Calculated properties

binary-encounter-Bethe (BEB) theory on Hartree-Fock orbitals with an ωB97M-V threshold predicts that gaseous MoO2Br (name: bromodioxomolybdenum) (remark: not checked against measurements; Hartree-Fock's electronic state may differ from DFT's) has a peak total electron-impact ionisation cross-section of 9.85 Å² and an electron energy at the peak of the ionisation cross section of 81 eV.